DFT results

PET-MAD-S 1.6 (machine-learned potential) run on tetragonal Ag₂CdBaTe₂F₂ [P4mm] finished: volume per atom = 22.6 Å^3/atom
DFT-HSE06 run on orthorhombic Sn₄SrSe₄S [Immm] finished: heat of formation = -0.75 eV/atom
MS-PBEl run on tetragonal AgTiHf [I4mm] finished: density of states within about 0.2 eV of the Fermi energy = 0.440 states/eV per atom, average Fermi velocity = 4.186 10⁵ m/s
WC run on triclinic Cu₂CdGeS₄ (copper cadmium germanium sulfide) [P1] finished: reciprocal of the direction-averaged inverse hole effective mass = 0.325 m0
HSE12s run on triclinic Pd₄Mo₄VTi₃ [P1̄] finished: density of states within about 0.4 eV of the Fermi energy = 0.494 states/eV per atom
MS-B86bl run on monoclinic VHf₂Se₄Te₂ [Cm] finished: density of states within about 0.2 eV of the Fermi energy = 0.260 states/eV per atom, spin polarization near E_F = 48.33 %, largest atomic spin magnetic moment = 1.674 μ_B
DFT-r2SCAN run on tetragonal Ga₂HgNiSr [P4/mmm] finished: density of states within about 0.2 eV of the Fermi energy = 0.523 states/eV per atom
AM05+SOC run on MnPd3 [P63/mmc] finished: magnetic moment = 1.20 μB/atom
DFT-HSE06 run on cubic Co₂TaMg [Fm3̄m], on the lattice of MgTaIr2 finished: calculated electronic band gap = 0.00 eV
DFT-r2SCAN run on tetragonal Cu₂CoMgB [P4/mmm] finished: volume per atom = 11.8 Å^3/atom
DFT-PBEsol run on cubic FeCr₃ [Pm3̄n] (remark: doubtful; without LO-TO splitting) finished: top zone-centre optical mode = 302 cm-1
rev-vdW-DF2 run on GeSnS2Te2 [P-3m1] finished: density of states within about 0.2 eV of the Fermi energy = 0.504 states/eV per atom
DFT-PBEsol run on trigonal Bi₄Mg₅Sr [P3̄m1] finished: volume per atom = 29.4 Å^3/atom
DFT-PBEsol run on Ta2Au9Ni [P4/mmm] finished: heat of formation = 0.17 eV/atom
DFT-PBEsol run on Zr4MoGe3 [I4/mcm] finished: elastic constant C33 = 277.3 GPa, elastic constant C44 = 47.68 GPa, ν (Hill average) = 0.291, longitudinal acoustic velocity (polycrystalline average) = 5.657 km/s, speed of sound (shear waves, polycrystal) = 3.071 km/s, Debye temperature Θ_D from the average sound velocity = 389.3 K
DFT-PBEsol run on ZrNbPd12Sb2 [I4/mmm] finished: density of states within about 0.4 eV of the Fermi energy = 0.494 states/eV per atom, Voigt–Reuss–Hill shear modulus = 68.37 GPa, Hill Young's modulus E_H = 183.0 GPa, elastic constant C11 = 248.0 GPa, elastic constant C12 = 156.5 GPa, elastic constant C13 = 156.3 GPa